formula	symmetry	system	method	result
V7Cu	Im-3m	-	LDA	density of states within about 0.2 eV of the Fermi level 1.285 states/eV per atom
Zn4SrGe3	P4/mmm, no. 123	-	PBEsol+D3(BJ)	energy of formation -0.24 eV per atom
AuPd2Fe	P4/mmm, no. 123	++− spin pattern	BEEF-vdW	net moment 0.30 μB per atom
In4La3Ge2	C2/m, no. 12	-	PBEsol	density of states within about 0.2 eV of the Fermi level 0.405 states/eV per atom
Cd4SSeTe2	I-42m, no. 121	-	PET-MAD-S 1.6 (machine-learned potential)	lowest optical phonon at the zone centre (negative if imaginary) 40.52 cm⁻¹
FeCo5Li2	I4/mmm	on the lattice of FeCo5Zn2	LDA	density of states within about 0.2 eV of the Fermi level 1.154 states/eV per atom; spin polarisation near the Fermi level -54.91 %; largest spin moment on one atom 2.325 μB
PbGe3Si14C2	Pm	+2% biaxial strain in the (100) plane	N12	volume 19.3 Å³ per atom
NiRuDy	Imma, no. 74	biaxially strained by -2.4% in the (100) plane	PET-OMat-S (machine-learned potential)	volume 16.1 Å³ per atom
PtSmGe	Cmcm, no. 63	-	PBEsol	net moment 0.00 μB per atom
HgCaBaP2	Cmc2_1, no. 36	-	r2SCAN	lattice constant a 4.332 Å; lattice constant b 17.44 Å; lattice constant c 7.023 Å; density 5.507 g/cm³; mean distance to the nearest neighbour 2.813 Å
Sc2Te	P6_3mc, no. 186	-	SevenNet-l3i5 (machine-learned potential)	bulk modulus 46 GPa
HfNbCoSi2	C2/m	-	PET-OMat-S (machine-learned potential)	volume 14.9 Å³ per atom